First-principles data

crystal; symmetry; system; functional; remark; result; measured
B2 potassium hydride; -; biaxial ε∥ = -2.4%, (001) plane; DFT (r2SCAN); -; "density 1.839 g/cm³; mean distance to the nearest neighbour 2.866 Å; shortest distance from H to its first shell of neighbours 2.866 Å; longest distance from H to its first shell of neighbours 2.866 Å; strain normal to the (001) plane -0.248 %"; unstrained KH (rock salt, Fm-3m): density 1.43 g/cm³ (X-ray density)
NbAuAl; Cmcm, No. 63; -; PBEsol+DMFT; -; calculated band gap 0.0 eV; -
TaMoAs2; Imm2, No. 44; -; DFT (PBEsol); without LO-TO splitting; highest zone-center phonon 288 cm-1; -
ZnYSn2; P4/mmm; on the lattice of MgYSn2; DFT (r2SCAN); -; "density of states within about 0.2 eV of the Fermi level 0.419 states/eV per atom; mean Fermi velocity 7.781 10⁵ m/s; Drude plasma energy (mean over directions) 6.859 eV; Drude plasma energy (in the basal plane) 7.166 eV; Drude plasma energy (along c) 6.198 eV; resistivity times mean free path, ρλ (mean over directions) 11.28 10⁻¹⁶ Ω m²"; -
Be2Zn3CdTe6; P1; -; HISS; -; electron effective mass 0.19 m_e; -
Ca3MgO; Pm-3m, No. 221; -; SevenNet-l3i5 (machine-learned potential); -; "shear modulus (Hill average) 20.19 GPa; Young's modulus (Hill average) 49.73 GPa; elastic constant C11 48.82 GPa; elastic constant C12 21.97 GPa; elastic constant C44 26.53 GPa; Poisson's ratio (Hill average) 0.232"; -
SnGe3Si6; Imm2, No. 44; biaxial ε∥ = +1.5%, (100) plane; PET-MAD-S 1.6 (machine-learned potential); without LO-TO splitting; highest zone-center phonon 469 cm-1; -
PbSc2SnO6; R3, No. 146; -; DFT (PBEsol); -; "lowest optical phonon at the zone centre (negative if imaginary) 81.65 cm⁻¹; mean electronic relative permittivity 5.485; long-wavelength refractive index (mean over directions) 2.342; birefringence (extraordinary less ordinary index) -0.059"; -